Crystal & Symmetry & System & Theory & Remark & Result \\
\hline
amorphous 2:1:1 indium-gallium-zinc oxide & - & Zn atom (bonded to 4 O; 3.82 Å from the defect) at interstitial H (charge +1; as a hydroxyl; nearest metals In at 2.6 Å, Ga at 2.6 Å, In at 2.7 Å, Ga at 2.8 Å and In at 2.8 Å) & HSE06 on r2SCAN geometries & such values missed their lab check; a learned potential made the glass & C_Q(⁶⁷Zn) 24.9 MHz \\
amorphous indium gallium oxide with an atomic In:Ga ratio of 1:2 & - & In atom (bonded to 6 O; 3.97 Å from the defect) at an O vacancy holding one H (charge +1; as H on metal; the missing O was bonded to 1 In and 3 Ga; nearest metals Ga at 2.1 Å, Ga at 2.1 Å, In at 2.2 Å, Ga at 2.4 Å and Ga at 3.2 Å) & LAK on r2SCAN geometries & such values missed their lab check, which had only other elements; a learned potential made the glass & C_Q(¹¹⁵In) 195 MHz \\
adsorbed layer of P atoms on Al/Co-terminated CoAl(110) & - & periodic surface cell of 0.91 square nanometres & RPBE//rev-vdW-DF2 & not checked against measurements & average formation energy per adsorbate at a coverage of 15.4 nm⁻², relative to gas-phase PH$_3$ and H$_2$ -0.49 eV; average formation energy per adsorbate at a coverage of 17.6 nm⁻², relative to gas-phase PH$_3$ and H$_2$ -0.40 eV \\
amorphous 1:1:2 indium-gallium-zinc oxide & - & O atom (of a hydroxyl; neighbours Zn at 2.01 Å (which has 4 O), Zn at 2.08 Å (5 O), In at 2.36 Å (6 O); H at 0.970 Å; 0.97 Å from the defect) at interstitial H (charge +1; as a hydroxyl; nearest metals Zn at 2.4 Å, Zn at 2.6 Å, Zn at 2.9 Å, In at 2.9 Å and In at 3.4 Å) & r2SCAN ΔSCF & a learned potential made the glass; without the cell's charged background, about 0.2 eV higher per unit of positive charge & XPS chemical shift ΔE$_b$ of the O 1s level relative to its mean in the defect-free film 1.95 eV \\
the reaction SiCl4* → SiCl3* + Cl* on Si-terminated C49-TiSi2(021) (axes a < c < b) & - & - & RPBE//rev-vdW-DF2 & DFT didn't follow the whole path & E$_{TS}$ relative to the gas-phase reactant 1.18 eV \\
OH-functionalized 4H-SiC(0001) with one group on each top-layer Si atom & - & MoO2Cl2 adsorbed, 0.98 nm² supercell, gas pressure 10 Pa & transition-state theory on HSE06-D3(BJ)//r2SCAN+rVV10 & not checked against measurements; on the hexagonally stacked one of this polytype's two terraces & lg θ$_{eq}$ for molecular adsorption at 250 °C, with no reactions considered -8.3 \\
Au2InGa2 & P63/mmc & r2SCAN structure & HSE06 + Boltzmann transport with a constant mean free path & the same calculation in r2SCAN missed its lab check & effective carrier density derived from the magnitude of the averaged Hall coefficient at 295 K 13.1 ×10²² cm⁻³; Hall mobility per nm of mean free path at 295 K 0.393 cm²/Vs \\
isolated slab with 10 metal-atom layers built from bulk ferroelectric Pca21 ZrO$_2$ in the (111) orientation & - & polarization along c, per 46 Å² cell: 4 H$_2$O on each side, 1 H⁺ removed from the positive side and added to the negative side & r2SCAN+rVV10 & not checked against measurements & surface stress along the 7.17 Å cell edge (tensile positive) 1.25 N/m; tension-positive surface stress at right angles to the cell's 7.17 Å side 0.78 N/m; shear surface stress abs(f$_{12}$) (axis 1 along the 7.17 Å lattice vector) 0.00 N/m \\
breakdown of Al(CH$_3$)F already adsorbed on molybdenum (111) into AlF* and CH$_3$* & - & - & RPBE//rev-vdW-DF2 & - & transition-state energy relative to the adsorbed reactant 0.42 eV \\
C on O's site with added F near the interface of amorphous Al2O3 on amorphous InGaZnO4 & - & 2.8 Å into the amorphous InGaZnO4 from interface 1 & HSE06 & one site in one model; includes a wider rearrangement of the stack; an unsure charge correction; this method missed its lab check & trap energy E$_T$ − E$_V$ for the +4/+3 transition, with respect to the a-InGaZnO$_4$ valence band 1.19 eV \\
Mo on W's site in amorphous Ni55W45 & - & mean over sites & PBEsol on r2SCAN geometries & not checked against measurements; a learned potential made the glass; only 1 site gave a value & substitutional defect formation energy (bulk Mo and bulk W reservoirs) -0.07 eV \\
a free-standing (11-20) film of 8 cation layers cut from hexagonal (P-3m1) La2O3 & - & indexed on a 3.9 × 3.9 × 6.1 Å cell, bare & one-shot HSE06 on r2SCAN+rVV10 orbitals and geometries & not checked against measurements; the k-mesh can miss a band edge & depth of the bulk conduction band minimum below the mean vacuum level of the two faces -0.33 eV \\
the gas-phase dissociative ionization e⁻ + AlMe(OtBu) → AlMe⁺ + OtBu + 2 e⁻ & - & - & PBE0-D3(BJ)//ωB97X-D3(BJ) & not checked against measurements & thermochemical threshold E$_{th}$(0 K) 11.06 eV \\
CH$_2$NH$_2$* → CHNH$_2$* + H* on the Si-terminated CoSi$_2$(111) surface & - & - & rev-vdW-DF2 & not checked against measurements & surface reaction energy ΔE, each adsorbate in its own cell 0.07 eV \\
gas-phase reaction [MoF4]2 → 2 MoF4 & - & - & ωB97M-V//PBE0-D3(BJ) & not checked against measurements; a ground state's spin is unsure & 298 K dissociation enthalpy 100.7 kJ mol⁻¹; ΔG$_{rxn}$ at 298 K and 1 bar 48 kJ mol⁻¹; ΔG$_{rxn}$ at 500 K and 1 bar 13 kJ mol⁻¹; ΔG$_{rxn}$ at 700 K and 1 bar -21 kJ mol⁻¹ \\
bixbyite In2O3 & Ia-3 & interstitial F next to interstitial H, charge +1, spin 1/2, about C1 symmetry, nucleus: In with 5 O at 2.10 to 2.21 Å and 1 F at 2.14 Å, 4.38 Å from the atom with the most spin & PBEsol on HSE06 geometries & the defect's images may have set the spin's place & NQCC of ¹¹⁵In 226 MHz; spin-up minus spin-down electron count in the atom's Voronoi cell 0.003 electrons \\
gas-phase protolytic ligand exchange between WF₆ and (CH₃)₂NNH₂ forming W(CH₃N(CH₃)NH)F₅ and HF & - & - & PW6B95-D3(BJ)//ωB97X-D3(BJ) & the same calculation in ωB97M-V missed its lab check on activation energies & enthalpic barrier at 298 K from infinitely separated reactants along the singlet reaction path 55.8 kJ mol⁻¹ \\
gas-phase ion-pair formation e⁻ + nacnac → CH3NCCHC(CH3)NCH3⁺ + CH3⁻ + e⁻ & - & parent molecule: the neutral radical of the N,N'-dimethyl-2,4-pentanediiminato ligand & ωB97M-V//ωB97X-D3(BJ) & not checked against measurements & thermochemical threshold E$_{th}$(0 K) 8.94 eV \\
2H-WSe$_2$ (P63/mmc) with a substitutional Nb_W density of 5.0×10²⁰ cm⁻³ (3.12% of the W sublattice) & - & bulk layered compound, periodic impurities in the neutral charge state, lattice vectors from r2SCAN+rVV10 before doping, SOC off & r2SCAN on r2SCAN+rVV10 geometries & the same calculation in HSE06 missed its lab check; the sampled k-points may miss some valleys & m*$_h$,opt 0.914 m_e; bare free-carrier plasmon energy 0.872 eV \\
gaseous ZrCl2Br & - & name: bromodichlorozirconium & binary-encounter-Bethe (BEB) theory on Hartree-Fock orbitals with an ωB97M-V threshold & not checked against measurements; Hartree-Fock's electronic state may differ from DFT's & maximum of the total ionization cross section σ$_{ion}$(E) for electron collisions 13.9 Å²; E(σ$_{max}$) for electron-impact ionization 68 eV \\
Ru(CH2C(CH)CH2) adsorbed on Ru(0001) & - & - & rev-vdW-DF2 & - & minimum Ru(ads)-Ru(surf) bond distance 2.35 Å; minimum adsorbate–surface C–Ru distance 2.09 Å; r(Ru–C) within the adsorbate 2.02 Å; longest C-C bond length in the adsorbate 1.46 Å \\
β-ZrF$_4$(100) slab & - & reaction Zr(OCH3)4* → Zr vacancy + Zr(OCH3)4(g) at a top Zr atom (originally bonded to 6 F), in-plane supercell area: 1.54 nm2 & rev-vdW-DF2//r2SCAN+rVV10 & not checked against measurements; a state may be metastable & desorption energy of the etching product 3.21 eV \\
Hf$_5$Ir$_3$ intermetallic & P6$_3$/mcm, hexagonal & relaxed using the r2SCAN functional & LAK + Boltzmann transport with a constant mean free path & the same calculation in r2SCAN missed its lab check; so anisotropic that a polycrystal's value can lie far from the mean & effective carrier density derived from the magnitude of the averaged Hall coefficient at 295 K 0.777 ×10²² cm⁻³; Hall mobility per nm of mean free path at 295 K 3.80 cm²/Vs \\
MgO (magnesium oxide) & - & interstitial aluminum atom, defect charge +3, carrier-phonon scattering not included & PBEsol (partly with r2SCAN force constants) + T-matrix and Boltzmann transport & the same calculation in r2SCAN missed its lab check on dopants that give free carriers; the defect's scattering is probably a little low & lattice contribution to the thermal conductivity at 300 K with 1 × 10¹⁷ defects per cm³ 54.2 W m-1 K-1; κ$_L$ at 300 K with 1 × 10¹⁸ defects/cm³ 53.7 W m-1 K-1; k$_L$ (300 K, defect conc. 1e19 cm⁻³) 49.3 W m-1 K-1; lattice contribution to the thermal conductivity at 300 K with 1 × 10²⁰ defects per cm³ 30.9 W m-1 K-1; phonon thermal conductivity at 300 K and a defect density of 1 × 10²¹ cm⁻³ 12.7 W m-1 K-1 \\
a-HfO$_2$ with an OH site density of 6.7 sites/nm² & - & reaction C6H11O* + H* → C6H12O at a full inhibitor layer of 3-hexyne (bound by hexyne + H* → C6H11*; 2.5 per nm²), 1.19 nm² periodic slab model & transition-state theory on ωB97M-V//r2SCAN+rVV10 & r2SCAN+rVV10 missed its lab check on layers' densities and losses; one patch of a glass that a learned potential made & log10 of the net rate per site in s⁻¹ at 150 °C, for this reaction in the absence of competing ones -0.7; log10 of the net rate per site in s⁻¹ at 250 °C, for this reaction in the absence of competing ones 3.1; log10 of the net rate per site in s⁻¹ at 350 °C, for this reaction in the absence of competing ones 5.6; log10 of the net rate per site in s⁻¹ at 450 °C, for this reaction in the absence of competing ones 7.4 \\
the aqueous cleavage of the Si-N bond of Si(NH2)2F-NHSiH3 (a cluster model of silicon nitride) by HF2⁻ & - & no further explicit waters, etchant at 1 mol/L, associative path & PBE0-D3(BJ)/SMD//B3LYP-D4 & this method missed its lab check; with so few waters the separated reactants lie too high, so the etchant seems too reactive & ΔG of the reactant complex vs. separated reactants (25 °C) 12.4 kJ mol⁻¹; free energy of the Si–F bond-forming transition state TS1 relative to the isolated reactants at 25 °C 38.8 kJ mol⁻¹; Gibbs free energy of the first intermediate (adduct) relative to the separated reactants at 25 °C 12.6 kJ mol⁻¹; Gibbs free energy change from the isolated reactants to the second transition state (hydrogen transfer) at 25 °C 47.0 kJ mol⁻¹; ΔG(separated reactants → adduct Int2) at 25 °C 21.4 kJ mol⁻¹; Gibbs energy ΔG of the Si–N bond-breaking transition state TS3 at 25 °C referenced to infinitely separated reactants 37.7 kJ mol⁻¹ \\
the gas-phase dissociation SnH2(C2H4)⁺ → SnH(C2H4) + H⁺ & - & - & ωB97M-V//ωB97X-D3(BJ) & not checked against measurements & dissociation energy D_0 8.38 eV \\
the gas-phase reaction GaH2(NEtMe) → GaH(NEtMe) + H & - & - & PBE0-D3(BJ) & not checked against measurements & enthalpy of bond dissociation at 298 K 328.0 kJ mol⁻¹; entropy of reaction, ΔS$_{rxn}$ (T = 298 K, P = 1 bar) 111 J/(mol K) \\
beta-silicon nitride & P6$_3$/m, hexagonal & carbon incorporated on the silicon sublattice adjacent to an interstitial hydrogen atom, spin magnetic moments of 1 and 0 μB in charge states 0 and -1, respectively, metastable in charge state 0 & r²SCAN & it has rearranged away from the named sites; one charge is never the lowest (negative U); this method missed its lab check & (−/0) level relative to the valence band maximum 1.20 eV; (−/0) level's depth below the conduction band minimum 3.79 eV \\
the reaction COOH* → COH* + O* on W(110) & - & - & rev-vdW-DF2 & this method missed its lab check & transition-state energy relative to the adsorbed reactant 0.23 eV \\
atomic I adsorbed on Ni-terminated δ-Ni2Si(100) (axes b < a < c) precovered with 6.7 I per nm² & - & 1.05 nm² cell & rev-vdW-DF2 & this method missed its lab check on clean surfaces & adsorption energy E$_{ads}$ (negative = bound) -2.21 eV; adsorption energy difference from the bare surface (positive if weaker) 0.90 eV \\
chlorine transfer from cyclo[C(CH$_3$)(SiCl$_2$)CHCHCHCH]* to the Sc/Si-terminated ScSi(010) surface (forming cyclo[C(CH$_3$)(SiCl)CHCHCHCH]* + Cl*, axes c < a < b) & - & - & optB88-vdW//rev-vdW-DF2 & the same calculation in rev-vdW-DF2 missed its lab check & transition-state energy relative to the adsorbed reactant 0.30 eV \\